bare wurtzite ZnO(10-10) surface, surface Zn atom (bonded to H and 3 O; level with the adsorbate-free surface's top heavy atom) beside reacted Si2H6 (split into H4Si2 (on O and Zn) and 2 × H (on Zn)), coverage 0.75 × 10¹⁴ cm⁻² by HSE06 ΔSCF on r²SCAN+rVV10 geometries (remark: its lab check passed, but had no case like this; its calibration, in a metal, may not carry over; other products may be lower) => BE(Zn 2p3/2) relative to E_vac of the surface prior to adsorption (single-line experimental calibration) 1026.49 eV